Computed values

According to r2SCAN (our DFT code, unrelaxed), P for Si in plane 3 (site 1, with 4 Si as neighbours) at a contact of amorphous Ti0.33Si0.67 on Si, sample 4 has a dopant segregation energy referenced to the bulk of -0.55 eV and a ΔΦ_Bn of -0.780 eV.
At the HSE06 with spin–orbit coupling level, silicon contacted by amorphous Ti0.33Si0.67 (sample 2) with Ga in place of Si at site 4 of plane 3 (4 neighboring Si atoms) shows a dopant segregation energy referenced to the bulk of -0.86 eV and a ΔΦ_Bn of 0.530 eV.
At the HSE06 with spin–orbit coupling level, the As-on-Ge substitutional defect in the amorphous Ti0.33(Si,Ge)0.67 overlayer on Si0.5Ge0.5 (contact sample 3, site 3, neighbouring atoms: 4 Ti and 2 Si) shows a dopant segregation energy referenced to the bulk of -1.27 eV and a ΔΦ_Bn of -0.106 eV.
According to HSE06 with spin–orbit coupling, B for Si in plane 3 (site 2, with 4 Si as neighbours) at a contact of amorphous Ti0.50Si0.50 on Si, sample 1 has a dopant segregation energy referenced to the bulk of -1.03 eV and a ΔΦ_Bn of 0.326 eV.
According to r2SCAN (VASP, unrelaxed), a-Ti0.50(Si,Ge)0.50/Si0.5Ge0.5 interface model 10 with Ga_Ge in plane 3 (site 3, first shell of 2 Ge and 2 Si) has a dopant segregation energy referenced to the bulk of -0.35 eV and a ΔΦ_Bn of 0.400 eV.
At the HSE06 with spin–orbit coupling level, Si-site P at the junction of amorphous Ti0.50(Si,Ge)0.50 with Si0.5Ge0.5 (sample no. 12, layer 2, site no. 2, local environment: 2 Ge, 2 Si) shows a dopant segregation energy referenced to the bulk of -0.68 eV and a ΔΦ_Bn of -0.680 eV.
According to r2SCAN (VASP, relaxed), a-Ti0.50(Si,Ge)0.50/Si0.5Ge0.5 interface model 4 with Al_Ge in plane 5 (site 3, first shell of 1 Ge and 3 Si) has a dopant segregation energy referenced to the bulk of -0.22 eV, a ΔΦ_Bn of 0.760 eV and a dopant-induced volume change of -1.16 Å3.